Calculated properties

When Zn2(SO4)S (space group I-42d) is calculated with HSE, the calculated bandgap energy is 5.11 eV.
When Li₂SO₄ (space group I4̄2m) is calculated with GGA-PBEsol, the net spin moment is 0.00 μB per atom.
When Hf₅Ga₃H (space group P6₃/mcm) is calculated with a learned potential, at 300 K with vibrations, on a structure that the potential relaxed and DFT didn't, the volume at 300 K from a machine-learned potential including vibrational effects is 17.58 Å^3/atom.
When Na₂RuONBr₅ (space group Pmn2₁) is calculated with r2SCAN+rVV10, the net spin moment is 0.00 μB per atom.
When Ca₄NCl₅ (space group C2/m) is calculated with r²SCAN, the highest Γ-point phonon frequency without LO–TO splitting is 407 cm-1, the position of the strongest Raman peak between 120 and 400 cm⁻¹ is 170 cm-1, the absolute Raman efficiency of the dominant line in the 120–400 cm⁻¹ window is 76.9 10⁻⁹ per cm and steradian, the differential Raman cross-section per unit volume summed over all non-LO lines between 120 and 400 cm⁻¹ is 239.6 10⁻⁹ per cm and steradian and the peak area of the strongest Raman mode in the 120–400 cm⁻¹ region normalized to the area of the entire spectrum is 31 %.
When TaCo₂Si₂ (space group I4/mmm) is calculated with r2SCAN+rVV10, the ρ is 9.53 g/cc, the energy above the lowest-energy combination of other phases is 183 meV atom⁻¹, the E_coh is 6.02 eV/atom and the density of states at the Fermi level is 0.39 per eV per atom.
When K₃TlF₄ (space group I4/mmm) is calculated with r²SCAN, the volume is 19.7 Å^3/atom.
When KSbSe₂ (space group C2/c) is calculated with r²SCAN, the high-frequency dielectric constant ε_∞ is 6.25.
When Na₂H(OH) (space group R3m) is calculated with r²SCAN, the heat of formation is -0.90 eV/atom.
When layered LiRhO2 (space group R-3m) is calculated with GW (G₀W₀@r2SCAN), the calculated bandgap energy is 3.14 eV.
When Ca₃Zn₆Ga₅ (space group Immm) is calculated with r²SCAN, the heat of formation is -0.38 eV/atom.
We ran HSE06+D3 on Ga(NH2)F2 (space group C2/m) and found that its volume is 10.5 Å^3/atom.